a-Hf$_{0.5}$La$_{0.5}$O$_{1.75}$ / r2SCAN meta-GGA (remark: a learned potential made the glass) / static dielectric constant 21.7